DFT-LDA run on ZrNi7 (P-6m2) (remark: doubtful: it includes the strain energy of another functional's geometry) finished: energy of formation = -0.16 eV/atom
WC run on Ti2TaMoC3 (P-1), P-1 order with 80% unlike pairs finished: density of states within about 0.4 eV of the Fermi level = 0.435 states/eV per atom
DFT (PBEsol) run on MoPd7 (I4/mmm), (100) in-plane biaxial strain of -0.75% finished: volume = 14.5 Å³/atom
rVV10 run on C6H11NO5 (P1), uniaxially strained by +1% along [010] finished: energy relative to the unstrained cell = 0.111 meV/atom, uniaxial stress, positive in tension = 0.408 GPa